First-principles data

With DFT-PBEsol, we obtain for Zr2TiVN4 (space group P3m1) (on the lattice of Zr2TiNbN4) an electrical resistivity at 300 K of 76.8 micro-ohm cm. With DFT-PBEsol, we obtain for intermetallic HfZr$_2$Ag (space group P4/mmm) an electrical resistivity at 300 K of 32.9 micro-ohm cm. With DFT-PBEsol, we obtain for the zirconium aluminum silicide Zr$_2$AlSi$_2$ (space group C2/c) an electrical resistivity at 300 K of 27.1 micro-ohm cm. Calculations on intermetallic BaScAu$_2$ (space group P4/mmm) with DFT (r2SCAN) yield an electrical resistivity at 300 K of 43.3 micro-ohm cm. Calculations on cubic SiP$_2$ with DFT-PBEsol yield an electrical resistivity at 300 K of 14.5 micro-ohm cm. Calculations on Y2PtTe (space group R-3m) with DFT (r2SCAN) yield an electrical resistivity at 300 K of 70.5 micro-ohm cm. Calculations on intermetallic Pt$_5$Au (space group P4/mmm) with DFT-PBEsol yield an electrical resistivity at 300 K of 12.3 micro-ohm cm. Calculations on Sc$_2$AsSe (space group P6$_3$/mmc) (at the lattice parameters of Sc$_2$AsTe) with DFT (r2SCAN) yield an electrical resistivity at 300 K of 38.2 micro-ohm cm. With DFT (r2SCAN), we obtain for intermetallic Zr$_2$W$_3$Al (space group R-3m) an electrical resistivity at 300 K of 29.1 micro-ohm cm. Calculations on L12 TaRh3 (space group Pm-3m) with DFT (r2SCAN) yield an electrical resistivity at 300 K of 8.4 micro-ohm cm. With DFT-PBEsol, we obtain for intermetallic Ti$_2$AgPdGa$_2$ (space group P-6m2) an electrical resistivity at 300 K of 33.6 micro-ohm cm. With DFT-PBEsol, we obtain for intermetallic TaNb$_2$Ru (space group F-43m) (at the lattice parameters of TaV$_2$Ru) an electrical resistivity at 300 K of 6.3 micro-ohm cm. Calculations on intermetallic BaCu$_2$Al (space group P6$_3$/mmc) with DFT (r2SCAN) yield an electrical resistivity at 300 K of 21.2 micro-ohm cm. Calculations on the molybdenum nitride MoN (space group P6$_3$/mmc) (+0.75% [0001] uniaxial strain) with DFT (r2SCAN) yield an electrical resistivity at 300 K of 18.4 micro-ohm cm. Calculations on intermetallic TaNi$_2$Al$_3$ (space group P4/mmm) with DFT (r2SCAN) yield an electrical resistivity at 300 K of 13.5 micro-ohm cm. With DFT (r2SCAN), we obtain for intermetallic ScZrAl$_4$ (space group F-43m) (at the lattice parameters of ScZrGa$_4$) an electrical resistivity at 300 K of 15.1 micro-ohm cm. With DFT (r2SCAN), we obtain for the calcium nickel germanide CaNiGe (space group P4/nmm) an electrical resistivity at 300 K of 36.2 micro-ohm cm. With DFT-PBEsol, we obtain for LuYPd4Al2 (space group P-6m2) an electrical resistivity at 300 K of 15.2 micro-ohm cm. Calculations on VTaCN (space group P-3m1) with DFT-PBEsol yield an electrical resistivity at 300 K of 45.5 micro-ohm cm. Calculations on intermetallic TiTaPtAl$_3$ (space group Amm2) with DFT (r2SCAN) yield an electrical resistivity at 300 K of 19.1 micro-ohm cm. With DFT (r2SCAN), we obtain for the vanadium molybdenum aluminum carbide V$_3$Mo$_3$Al$_2$C$_4$ (space group P3m1) an electrical resistivity at 300 K of 72.2 micro-ohm cm. Calculations on W3V2C5 (space group P-6m2) with DFT-PBEsol yield an electrical resistivity at 300 K of 42.1 micro-ohm cm. With DFT-PBEsol, we obtain for intermetallic LaZnAl (space group Imm2) an electrical resistivity at 300 K of 54.2 micro-ohm cm. With DFT (r2SCAN), we obtain for intermetallic Mg$_4$LaGa$_3$ (space group P4/mmm) an electrical resistivity at 300 K of 15.8 micro-ohm cm.